DFT results

[ωB97X-D3(BJ)] IrCl(CO)₃ + SiH₂Cl₂ → IrH(CO)₃ + SiHCl₃ ligand-exchange transition state in the gas phase, singlet pathway, elementary step 2 of 2: scissile Ir–Cl bond distance = 2.46 Å, Mayer bond order (MBO) of the Ir–Cl bond cleaved during the reaction = 0.38, scissile Si–H bond distance = 2.80 Å, Mayer bond order (MBO) of the Si–H bond cleaved during the reaction = 0.04, distance between the Ir and H atoms that become bonded in the reaction = 1.62 Å, MBO(Ir–H) for the bond formed during the reaction = 0.78